Computed values

Task: estimate the r²SCAN result for a Ga atom (bonded to 5 O; 3.80 Å from the defect) at an O vacancy (charge +2; the missing O was bonded to 3 Ga; nearest metals Ga at 2.3 Å, Ga at 2.4 Å, Ga at 2.7 Å, Ga at 3.0 Å and Ga at 3.3 Å) in Ga2O3 (amorphous) (remark: such values missed their lab check; a learned potential made the glass).
Answer: quadrupole interaction constant C_Q of the ⁷¹Ga nucleus -17.9 MHz and η_Q 0.56

Task: estimate the HSE06 on r2SCAN geometries result for a Ga atom (bonded to 4 O; 3.39 Å from the defect) at interstitial H (charge -1; as H on metal; nearest metals Zn at 1.6 Å, Zn at 1.6 Å, In at 2.7 Å, Zn at 3.1 Å and Zn at 3.2 Å) in a-InGaZnO (In:Ga:Zn = 1:3:6) (remark: such values missed their lab check; a learned potential made the glass; usually not the lowest form at this charge; includes a lasting rearrangement of the glass).
Answer: quadrupole interaction constant C_Q of the ⁷¹Ga nucleus 9.1 MHz

Task: estimate the LAK on r2SCAN geometries result for a Ga atom (bonded to 4 O; 2.25 Å from the defect) at interstitial H (charge -1; as a hydroxyl; nearest metals Ga at 2.2 Å, Ga at 2.5 Å, Ga at 2.7 Å, Zn at 2.8 Å and In at 3.0 Å) in InGaZnO4 (amorphous) (remark: such values missed their lab check; a learned potential made the glass; metals trap two of the electrons, and in HSE06 such forms are almost never as stable as charge +1; includes a lasting rearrangement of the glass).
Answer: quadrupole interaction constant C_Q of the ⁷¹Ga nucleus 13.9 MHz

Q: What does HSE06 on r2SCAN geometries give for a Ga atom (neighbours O at 1.87, 1.89 and 1.90 Å; H at 1.55 Å; nearest metal In at 3.02 Å; 1.55 Å from the defect) at interstitial H (charge -1; as H on metal; nearest metals Ga at 1.5 Å, In at 3.0 Å, In at 3.0 Å, Ga at 3.1 Å and Ga at 3.2 Å) in non-crystalline In-Ga oxide of metal composition In:Ga = 1:2 (remark: such values missed their lab check; a learned potential made the glass; usually not the lowest form at this charge; the sign means little, as η is near 1)?
A: The quadrupole interaction constant C_Q of the ⁷¹Ga nucleus is 25.4 MHz and the η_Q is 0.94.